DFT results

formula; system; method; remark; Arrhenius Ea of the forward reaction at 250 °C [eV]; log10 of the first-order rate constant of the forward reaction in s⁻¹ at 250 °C; log₁₀ of the forward reaction rate per surface site (s⁻¹) at 250 °C, back reaction ignored
clean Ru(0001); "reaction C7H15F3NSi* → CH2* + C6H13F3NSi* at a full inhibitor layer of (dimethylamino)dimethyl(3,3,3-trifluoropropyl)silane (bound by SiMe2(C2H4CF3)(NMe2) → SiC7H15NF3* + ½ H2; 1.9 per nm²), 1.57 nm² supercell"; transition-state theory on rev-vdW-DF2//r2SCAN+rVV10; "r2SCAN+rVV10 missed its lab check on layers' densities and losses; with estimated vibrations"; 0.17; 11.0; 11.0